compound  space group  theory  result
intermetallic Sr₂ZnAl₇  P4̄m2  DFT-r2SCAN  volumetric mass density 3.27 g/cc; signed distance to the hull of all other phases (positive above) 18 meV/atom; cohesive energy 3.29 eV atom⁻¹; DOS at EF 0.21 per eV per atom
gadolinium palladium silicide (GdPdSi₃)  P2/m  r2SCAN+rVV10, with independent particles  imaginary part of the film's refractive index at 193 nm 2.16; real part of the film's complex refractive index at 193 nm 1.53
intermetallic Ta₂W₃Re₂  I4/mmm  DFT-PBEsol  net magnetic moment μ 0.00 Bohr magnetons per atom
zirconium titanium nitride (ZrTi₃N)  Pm3̄m  DFT-r2SCAN  mean imaginary relative permittivity ε″ due to interband transitions in the 800–2500 nm range 36.0; ⟨σ_abs⟩/V over the 700–1350 nm band for a small sphere in H₂O 5.22 μm² per μm³; ⟨σ_abs⟩/V over the 400–700 nm band for a small sphere in H₂O 12.1 μm² per μm³